First-principles data

r2SCAN+rVV10 predicts that a Si atom (bonded to O and 3 C) of intact adsorbed SiMe3(OH) on bare Pnma-NiSi(010) (shortest cell edge along b) (coverage = 0.89/nm2) (remark: the thin slab distorts; the surface is metastable, as it has a lower form) has a d_Si-O of 1.74 Å, a d_Si-C of 1.85 Å and a height z (z = 0 at the top heavy atom of the adsorbate-free surface) of 3.2 Å.

r2SCAN+rVV10 predicts that a surface Si atom (bonded to O and 2 C, and to O of the adsorbate; 1.2 Å below the adsorbate-free surface's top heavy atom) beside reacted EtCOOH (turned into C4H9O2 (with CH3 from the slab, on Si)) on a-SiO2 carrying 2.1 trimethylsilyloxy groups and 2.1 OH per square nanometre (coverage = 0.69/nm2) (remark: one small patch, and a learned potential made the glass; the surface is metastable, as it has a lower form; other products may be lower) has a d_Si-O of 1.65 Å, a d_Si-C of 1.85 Å and a Si(surface)-O(adsorbate) bond distance of 1.64 Å.